Calculated properties

According to WC, anti-CdCl2-type Cs₂O (-3.6% isotropic strain within the (0001) plane) (remark: doubtful) has a hole mass (harmonic mean over directions) of 2.164 m_e.
According to PBEsol, hexagonal CsInO₂ [No. 194] (pressurized to 4 GPa) has a hole mass (harmonic mean over directions) of 0.863 m_e.
According to vdW-DF-C09, trigonal MgZn₂O₃ [No. 156] has a hole mass (harmonic mean over directions) of 0.814 m_e.
According to PBEsol, monoclinic ScAl₃O₆ [No. 8] has a hole mass (harmonic mean over directions) of 0.789 m_e.